Calculated properties

* Ir4PuB4 (P42/n, no. 86): DFT-r2SCAN electronic density of states at the Fermi level N(EF) 0.28 per eV per atom